Simulation summary

Lu5Se4P (I4/mmm) by LDA => density of states within about 0.2 eV of the Fermi level 0.373 states/eV per atom
NbKSe₃ (Pm3̄m) by HSE06 => density of states within about 0.2 eV of the Fermi level 0.307 states/eV per atom
Co₂OS (Pmmn) by PBEsol => density of states within about 0.2 eV of the Fermi level 0.713 states/eV per atom
SnCd₃SeTe₃ (R3m) by PBEsol => density of states within about 0.2 eV of the Fermi level 0.196 states/eV per atom
NiPtAl2 (P4/mmm), on the lattice of RhPtAl2 by vdW-DF => density of states within about 0.2 eV of the Fermi level 0.498 states/eV per atom, mean Fermi velocity 5.969 10⁵ m/s, largest spin moment on one atom 0.000 μB
Al₂PtNiCo₃Ti₃ (Cm), uniaxial strain ∥ [010]: -2.4% by r²SCAN => density of states within about 0.2 eV of the Fermi level 0.568 states/eV per atom, spin polarisation near the Fermi level 13.41 %, largest spin moment on one atom 1.447 μB, energy relative to the unstrained cell 2.314 meV/atom, uniaxial stress, positive in tension -2.427 GPa
Co₆TiTa (Pmm2), (001) in-plane biaxial strain of +2% by r²SCAN (remark: doubtful) => density of states within about 0.2 eV of the Fermi level 0.792 states/eV per atom, spin polarisation near the Fermi level -50.40 %, largest spin moment on one atom 1.635 μB, energy relative to the unstrained cell 10.09 meV/atom, mean in-plane stress, positive in tension 6.543 GPa
Au₄NbMg₃ (P4/mmm), (001) in-plane biaxial strain of -1% by r²SCAN (remark: doubtful: the k-mesh, or the interpolation on it, may be too coarse) => density of states within about 0.2 eV of the Fermi level 0.395 states/eV per atom
Cr₂MoNbC₂ (Pm) by PBEsol => density of states within about 0.2 eV of the Fermi level 0.764 states/eV per atom, shear modulus (Hill average) 143.5 GPa, Young's modulus (Hill average) 368.2 GPa, Poisson's ratio (Hill average) 0.283, longitudinal speed of sound in a polycrystal 7.806 km/s, transverse speed of sound in a polycrystal 4.296 km/s
AuCuK₂Br₆ (I4/mmm), in the unit cell of K₂CuAuCl₆ by PBEsol => density of states within about 0.2 eV of the Fermi level 0.186 states/eV per atom
Ag₃Hf₅ (P4/mmm) by N12 => density of states within about 0.2 eV of the Fermi level 0.662 states/eV per atom
CuCa₃N₂O (P4/mmm), +3% [001] uniaxial strain, lateral dimensions fixed by PBEsol => density of states within about 0.2 eV of the Fermi level 0.540 states/eV per atom, energy relative to the unstrained cell 8.963 meV/atom, uniaxial stress, positive in tension 6.171 GPa
CdCr₂C (R3m) by PBEsol => density of states within about 0.2 eV of the Fermi level 0.891 states/eV per atom, mean Fermi velocity 2.346 10⁵ m/s, spin polarisation near the Fermi level -2.04 %, shear modulus (Hill average) 105.0 GPa, Young's modulus (Hill average) 261.2 GPa, elastic constant C11 345.9 GPa
Ag₂Te₂S (C2/m), uniaxial strain ∥ [010]: +3% by PBEsol => density of states within about 0.2 eV of the Fermi level 0.440 states/eV per atom, energy relative to the unstrained cell 1.499 meV/atom, uniaxial stress, positive in tension 0.631 GPa
Al₄Pd₅Y (P4/mmm), uniaxial strain ∥ [100]: +1.5% by HISS (remark: doubtful) => density of states within about 0.2 eV of the Fermi level 0.301 states/eV per atom
FeTiSb (P6₃mc) by r2SCAN+SOC (remark: doubtful) => density of states within about 0.2 eV of the Fermi level 0.545 states/eV per atom, largest spin moment on one atom 1.899 μB, largest orbital moment on one atom, in size 0.042 μB
Sc₂SiS (R3̄m) by r²SCAN => density of states within about 0.2 eV of the Fermi level 0.256 states/eV per atom, mean Fermi velocity 4.929 10⁵ m/s
Al₃CuNi₂ (P3m1), in the unit cell of Ni₂AgAl₃ by PBEsol => density of states within about 0.2 eV of the Fermi level 0.480 states/eV per atom, shear modulus (Hill average) 41.05 GPa, Young's modulus (Hill average) 107.5 GPa, elastic constant C11 139.3 GPa, elastic constant C12 79.40 GPa, elastic constant C13 50.35 GPa
WRu3CoSi5 (P4mm), -1.2% biaxial strain in the (001) plane by HSE06 => density of states within about 0.2 eV of the Fermi level 0.368 states/eV per atom, energy relative to the unstrained cell 6.199 meV/atom, mean in-plane stress, positive in tension -6.803 GPa
TaRh2 (Immm), on the lattice of TaPd2 by r²SCAN => density of states within about 0.2 eV of the Fermi level 1.056 states/eV per atom, mean Fermi velocity 3.172 10⁵ m/s, shear modulus (Hill average) 44.46 GPa, Young's modulus (Hill average) 124.9 GPa, Poisson's ratio (Hill average) 0.405, longitudinal speed of sound in a polycrystal 4.493 km/s
VTe3 (Cmcm), at 1 GPa by LDA => density of states within about 0.2 eV of the Fermi level 0.502 states/eV per atom
SnErO (P4/nmm) by TASK => density of states within about 0.2 eV of the Fermi level 1.839 states/eV per atom, spin polarisation near the Fermi level -85.83 %, largest spin moment on one atom 2.706 μB
CoCuLuP₂ (I4̄m2) by PBEsol => density of states within about 0.2 eV of the Fermi level 0.297 states/eV per atom
CoPt₂TiGe₂ (P6̄m2), under 3 GPa pressure by HSE06 => density of states within about 0.2 eV of the Fermi level 0.357 states/eV per atom, spin polarisation near the Fermi level 7.21 %, largest spin moment on one atom 1.916 μB